Simulation summary

Calculations on O interstitial near the m-HfO$_2$(001)/a-SiO$_2$ interface (0.3 Å into the monoclinic HfO2 from interface 2, bonded to 2 Si at charge +2, bonded to 2 Si at charge -2) with r2SCAN (remark: one site in one model; the defect moves or rebonds away from this site; the same calculation in HSE06 missed its lab check) yield a (0/-2) charge transition level above the VBM of monoclinic HfO$_2$ of 1.65 eV.